- diamond cubic elemental silicon (Fd-3m, no. 227), S substitutional neighboring a Sn substitutional, charge +1, spin 1/2, about C3v symmetry, nucleus: Si with 4 Si at 2.35 to 2.36 Å, 8.12 Å from the atom with the most spin, mean of 3 alike: HSE06 (remark: probably depends on the cell's size; the isotropic part lacks core polarization) ²⁹Si isotropic hyperfine coupling constant -9.65 MHz, silicon-29 dipolar hyperfine coupling constant (A∥ − A_iso)/2 -0.23 MHz
- α-quartz silicon(IV) oxide (P3221, no. 154), Zr on the Si site neighboring a Cu interstitial defect, charge +2, spin 1/2, about C1 symmetry, nucleus: Si with 4 O at 1.59 to 1.66 Å, 2.82 Å from the atom with the most spin: DD-PBE0 on HSE06 geometries (remark: the isotropic part lacks core polarization) ²⁹Si isotropic hyperfine coupling constant 2.08 MHz, silicon-29 dipolar hyperfine coupling constant (A∥ − A_iso)/2 -0.50 MHz
- tetragonal hafnium(IV) silicate (HfSiO4) (I41/amd, no. 141), F on the O site neighboring Ti on the Hf site, charge 0, spin 1/2, about Cs symmetry, nucleus: Si with 4 O at 1.63 to 1.64 Å, 3.58 Å from the atom with the most spin: r²SCAN on HSE06 geometries (remark: the isotropic part lacks core polarization) ²⁹Si isotropic hyperfine coupling constant -4.01 MHz, silicon-29 dipolar hyperfine coupling constant (A∥ − A_iso)/2 -0.49 MHz
- 4H-carborundum, Si antisite on the C site neighboring a F interstitial defect, 4H polytype, charge 0, spin 1/2, on the hexagonal site of C, about Cs symmetry, nucleus: Si with 4 C at 1.88 to 1.89 Å, 4.84 Å from the atom with the most spin: HSE06 (remark: this charge is never the stable one; the isotropic part lacks core polarization) ²⁹Si isotropic hyperfine coupling constant -14.6 MHz, silicon-29 dipolar hyperfine coupling constant (A∥ − A_iso)/2 -2.93 MHz
- β-trisilicon tetranitride (P63/m, no. 176), Hf on the Si site neighboring O on the N site, charge 0, spin 1/2, on the N site with 3 Si at a mean 1.73 Å, about Cs symmetry, nucleus: Si with 1 O at 1.70 Å and 3 N at 1.70 to 1.75 Å, 2.96 Å from the atom with the most spin: PBEsol on HSE06 geometries (remark: this charge is never the stable one; the isotropic part lacks core polarization) ²⁹Si isotropic hyperfine coupling constant -15.1 MHz, silicon-29 dipolar hyperfine coupling constant (A∥ − A_iso)/2 -1.32 MHz
- zinc-blende Si0.5Ge0.5, Fe on the Si site, an ordered alloy, charge -2, spin 2, about Td symmetry, nucleus: Si with 4 Ge at 2.38 to 2.40 Å, 3.94 Å from the atom with the most spin, mean of 12 alike: DD-PBE0 on HSE06 geometries (remark: rough, as it's sensitive to the k-mesh; the isotropic part lacks core polarization) ²⁹Si isotropic hyperfine coupling constant -5.97 MHz, silicon-29 dipolar hyperfine coupling constant (A∥ − A_iso)/2 -1.03 MHz